DFT results

Crystal  Space group  Case  Method  Remark  Result
MgRuAs (magnesium ruthenium arsenide)  P-62m  (10-10) surface plane, 11.6 Å thick layer  r2SCAN+SOC  -  DOS near E_F (about ±0.2 eV) 0.574 states/eV per atom
intermetallic BaIrNiCu (11-20)  R3m  4.2 Å thick layer  rMS-RPBEl  doubtful: it includes the strain energy of another functional's geometry  E_surf 1.26 J/m²
PdNi2P (palladium nickel phosphide)  -  (010) film, ≈8-Å-thick layer, indices in the ordered crystal's lattice basis  rev-vdW-DF2  -  computed band gap E_g 0.00 eV
K2Sn3Te5 (potassium tin telluride)  C2/m  (1 0 0) surface plane, 13.6 Å thick layer  BEEF-vdW  -  CBM depth below vacuum 3.71 eV